Simulation summary

| compound | space group | system | functional | remark | result |
|---|---|---|---|---|---|
| Ti2Zr2C3 | C2/m | - | LDA | - | density of states within about 0.2 eV of the Fermi energy 0.457 states/eV per atom |
| Cs2InBiI6 | R3 | +2.25% shear strain between [1-100] and [0001] | PBEsol | doubtful: the cells may differ in a second way, such as a distortion that only some of them made, so their differences needn't come from the stated change | average electron effective mass 0.09 m_0 |
| AsTe | Fm-3m | uniaxial [001] strain of +1% | HISS+SOC | - | calculated electronic band gap 0.00 eV |
| NbTa3Zr2N2 | P4mm | under biaxial strain of +1.6% in the (001) plane, other dimensions fixed | PET-OMat-S (machine-learned potential) | - | total energy per atom referenced to zero strain 9.584 meV per atom; direction-averaged in-plane stress σ_ip (positive for tension) 5.978 GPa |